DFT results

r2SCAN+D3(BJ)-ATM gives AuV4C2S (P-6m2, hexagonal) a calculated band gap of 0.00 eV.

WC gives Pb3ZnSTe3 (Amm2) a volume of 30.7 Å³ per atom.

PBEsol+DMFT gives a (11-20)-oriented surface of AlCrTi4N2 (P-6m2, hexagonal) (4.4 Å thick layer) a calculated band gap of 0.00 eV.

HISS predicts that HfBaAs2 (C2/m, monoclinic) has a volume of 26.5 Å³ per atom.

GGA-PBEsol gives In9Au16Pd2 (Cm, monoclinic) (far configuration) (remark: doubtful: the cells may differ in a second way, such as a distortion that only some of them made, so their differences needn't come from the stated change) an interaction energy of the pair (negative for attraction) of -0.045 eV.

r2SCAN+rVV10 gives a neutral Te vacancy (site 3 of 4) in Sn3Ge3Se2Te4 (P1) (24-atom cell) a calculated widest gap near the Fermi level of 0.386 eV and a calculated gap between filled and empty levels of 0.386 eV.

rMS-RPBEl gives Hg substituting for Tl in Pd3TlH (Pm-3m) (1 in 7) (remark: doubtful: the average over energy may be far from the value at the Fermi level itself, and can even change the other way) a density of states within about 0.4 eV of the Fermi level of 0.324 states/eV per atom.

r²SCAN predicts that Al2InSb3 (Imm2, orthorhombic) has an energy of formation of -0.25 eV per atom.

BEEF-vdW predicts that a (110)-oriented surface of CoIrHfSc (F-43m, cubic) (9.0 Å thick layer) (remark: doubtful: it includes the strain energy of another functional's geometry) has a surface energy of 1.83 J/m².

r2SCAN+D3(BJ) gives CdCl2 (R-3m, rhombohedral) (remark: doubtful) a hole mass (harmonic mean over directions) of 1.310 m_e.

GGA-PBEsol gives a (101)-oriented surface of Hf4SiP (P4/mcc, tetragonal) (10.1 Å thick layer) a surface energy of 2.31 J/m².

r²SCAN predicts that neutral Vac_{Ga} in GaBiSe3 (P-1, triclinic) (30-atom supercell) has a calculated widest gap near the Fermi level of 0.864 eV and a calculated gap between filled and empty levels of 0.000 eV.

GGA-PBEsol gives neutral Vac_{Co} in Ni5Pt6Co (P4/mmm, tetragonal) (48-atom simulation cell, with respect to the elemental phases) a defect formation energy of 1.22 eV.

r²SCAN gives HgZn5S4Se2 (P1) a lattice constant a of 3.902 Å, a lattice constant b of 6.458 Å and a lattice constant c of 10.44 Å.

r²SCAN predicts that neutral Vac_{Ta} in Ta2SrNaO6 (Cmmm, orthorhombic) (30-atom simulation cell, with respect to the elemental phases) has a defect formation energy of 9.33 eV.

LDA+U predicts that Mo_{Ta} in TaLaNaKO5 (P4/nmm, tetragonal) (1-in-4 replacement) has a net spin moment of the cell of 1.001 μB and a largest spin moment on one atom of 0.873 μB.